1. Fe1 O3 Zr1 [R3c]: SevenNet-0 (machine-learned potential) (remark: without LO-TO splitting) highest phonon wavenumber at q = 0 (without LO–TO splitting) 644 1/cm
2. ordered Sn1.5Ge0.5SiN4 [Pm]: GGA-PBE conduction-band effective mass 0.22 m₀
3. WV2MoO10 [P-4], +2% uniaxial strain along [100], other dimensions held: GGA-PBEsol maximum atom-resolved spin moment 0.553 Bohr magnetons, energy relative to the unstrained structure 1.347 meV atom⁻¹, uniaxial stress σ (positive in tension) 2.213 GPa
4. ordered W0.75Mo0.25Ge0.5Si1.5 [C2/m], biaxially strained by -1% in the (100) plane: r²SCAN electronic DOS in a window of about ±0.4 eV centered on the Fermi energy 0.118 states/eV per atom, energy relative to the unstrained structure 4.718 meV atom⁻¹, direction-averaged in-plane stress σip (positive for tension) -5.469 GPa